DFT results

AuBiTe [C2/c] was studied in PET-OMAD-S (machine-learned potential) (remark: doubtful: it relaxed to a cell whose proportions differ from the given one's by over 8%), where its Voigt–Reuss–Hill shear modulus equals 16.55 GPa, its Hill-averaged Young's modulus equals 43.42 GPa, its ν$_{VRH}$ equals 0.312, its polycrystalline longitudinal sound velocity equals 2.356 km s⁻¹, its polycrystalline shear wave velocity equals 1.232 km s⁻¹ and its Debye temperature from elastic constants equals 136.6 K.
Within PET-OMAD-S (machine-learned potential), ordered Cd$_{0.5}$Hg$_{0.5}$S$_{0.25}$Se$_{0.75}$ [No. 156] is found to have a Voigt–Reuss–Hill shear modulus of 14.05 GPa, a Hill-averaged Young's modulus of 38.69 GPa, a stiffness matrix element C11 of 71.34 GPa, a stiffness matrix element C12 of 45.26 GPa, a stiffness matrix element C13 of 38.65 GPa and a stiffness matrix element C33 of 82.21 GPa.
the Ti-Co compound Ti$_{5}$Co [No. 65] was studied in PET-OMat-S (machine-learned potential), where its Voigt–Reuss–Hill shear modulus equals 44.86 GPa, its Hill-averaged Young's modulus equals 119.3 GPa, its ν$_{VRH}$ equals 0.330, its polycrystalline longitudinal sound velocity equals 5.815 km s⁻¹, its polycrystalline shear wave velocity equals 2.931 km s⁻¹ and its Debye temperature from elastic constants equals 389.9 K.
P$_{4}$Se$_{7}$Si [No. 164] was studied in r2SCAN+rVV10, where its Voigt–Reuss–Hill shear modulus equals 25.74 GPa, its Hill-averaged Young's modulus equals 64.89 GPa, its stiffness matrix element C11 equals 122.6 GPa, its stiffness matrix element C12 equals 47.16 GPa, its stiffness matrix element C13 equals 19.82 GPa and its stiffness matrix element C33 equals 46.18 GPa.
Within MACE-MPA-0+D3(BJ) (machine-learned potential), KO$_{4}$Se [No. 2] is found to have a Voigt–Reuss–Hill shear modulus of 10.38 GPa, a Hill-averaged Young's modulus of 26.96 GPa, a ν$_{VRH}$ of 0.299, a polycrystalline longitudinal sound velocity of 3.511 km s⁻¹, a polycrystalline shear wave velocity of 1.879 km s⁻¹ and a Debye temperature from elastic constants of 242.3 K.
Within GFN1-xTB (tight binding), the Ir-Ga compound Ir$_{7}$Ga [No. 225] is found to have a Voigt–Reuss–Hill shear modulus of 124.3 GPa, a Hill-averaged Young's modulus of 307.0 GPa, a stiffness matrix element C11 of 311.9 GPa, a stiffness matrix element C12 of 133.4 GPa, a stiffness matrix element C44 of 155.3 GPa and a ν$_{VRH}$ of 0.235.
Within PBEsol, the Cr-Co-Ni compound CrCo$_{2}$Ni$_{9}$ [No. 123] is found to have a Voigt–Reuss–Hill shear modulus of 110.8 GPa, a Hill-averaged Young's modulus of 286.2 GPa, a stiffness matrix element C11 of 321.6 GPa, a stiffness matrix element C12 of 186.9 GPa, a stiffness matrix element C13 of 182.5 GPa and a stiffness matrix element C33 of 318.9 GPa.
Within SevenNet-0 (machine-learned potential), Y2Hf2Co3 [R-3m] (remark: doubtful: it relaxed to a cell whose proportions differ from the given one's by over 8%) is found to have a Voigt–Reuss–Hill shear modulus of 20.57 GPa, a Hill-averaged Young's modulus of 57.11 GPa, a stiffness matrix element C11 of 126.7 GPa, a stiffness matrix element C12 of 87.64 GPa, a stiffness matrix element C13 of 74.60 GPa and a stiffness matrix element C33 of 81.65 GPa.
Within PET-OMat-S (machine-learned potential), the Mn-Au-Ag compound MnAuAg [No. 107] is found to have a Voigt–Reuss–Hill shear modulus of 22.55 GPa, a Hill-averaged Young's modulus of 63.04 GPa, a stiffness matrix element C11 of 108.8 GPa, a stiffness matrix element C12 of 108.4 GPa, a stiffness matrix element C13 of 86.44 GPa and a stiffness matrix element C33 of 147.2 GPa.
Measurements on NbB2 (P6/mmm) find a Debye temperature of 617 K (calorimetric, low temperature, acoustic modes only convention, low-temperature heat capacity). Within PBEsol, niobium boride (NbB$_{2}$) [No. 194] (remark: doubtful) is found to have a Voigt–Reuss–Hill shear modulus of 228.5 GPa, a stiffness matrix element C12 of 119.2 GPa, a ν$_{VRH}$ of 0.179, a polycrystalline longitudinal sound velocity of 9.467 km s⁻¹, a polycrystalline shear wave velocity of 5.919 km s⁻¹ and a Debye temperature from elastic constants of 909.6 K.
the Ti-Al compound Ti$_{5}$Al$_{3}$ [No. 140] was studied in PET-OMat-S (machine-learned potential), where its Voigt–Reuss–Hill shear modulus equals 40.17 GPa, its Hill-averaged Young's modulus equals 107.2 GPa, its stiffness matrix element C11 equals 203.4 GPa, its stiffness matrix element C12 equals 69.33 GPa, its stiffness matrix element C13 equals 66.15 GPa and its stiffness matrix element C33 equals 169.2 GPa.
Within PET-MAD-S 1.6 (machine-learned potential), Ti3W2Rh [I4/mmm] (I4/mmm order with 67% unlike pairs) is found to have a Voigt–Reuss–Hill shear modulus of 54.33 GPa, a Hill-averaged Young's modulus of 148.1 GPa, a highest phonon frequency at q = 0 for the cell used in the calculation of 296.3 1/cm, an energy relative to the ordered P4/mmm structure of 45.30 meV atom⁻¹, a ν$_{VRH}$ of 0.363 and a polycrystalline longitudinal sound velocity of 4.797 km s⁻¹.